Computed values

HfZrO4 (space group Pc), (010) surface, 10.1 Å film by HSE06@PBE => electron affinity 2.97 eV
Rb2O (space group R-3m, no. 166), (11-20) facet, 10.7 Å film by DFT-PBE => electron affinity 1.88 eV
Sb2Se3 (space group Pnma, no. 62), two-dimensional crystal, 4 layers by HSE06@PBE => electron affinity 4.06 eV [expt.: Sb2Se3 (Pnma): electron affinity = 4.15 eV]
BiNaTe2 (space group R3m, no. 160), (11-20) facet, 7.9 Å film by DFT (LDA) => electron affinity 4.26 eV
β-PbO, two-dimensional crystal, 1 layer by DFT (LDA) => electron affinity 2.47 eV
InGaSb2 (space group P3m1), (11-20) surface, 6.8 Å film by DFT-PBE => electron affinity 4.33 eV
LiBC (space group P6_3/mmc, no. 194), (11-20) facet, 8.2 Å film by DFT-PBEsol => electron affinity 3.38 eV
scheelite ZrGeO4, (001) facet, 5.3 Å film by DFT-r2SCAN => electron affinity 3.41 eV
ZnCdS2, thin film exposing the (11-20) face, about 8 Å thick (on the ordered crystal's own axes), with Te for the outermost S by PBE+D3(BJ) => electron affinity 3.38 eV
InSb, (110) facet, 11.7 Å film by TPSS => electron affinity 3.87 eV [expt.: electron affinity = 4.59 eV (single crystal, (110) face, photoelectric threshold minus gap)]
NbOBrI (space group C2, no. 5), two-dimensional crystal, 2 layers by r2SCAN+rVV10 => electron affinity 4.50 eV
FeAsS (space group P2_1/c, no. 14), (001) facet, 5.3 Å film by DFT-PBEsol (remark: doubtful) => electron affinity 4.90 eV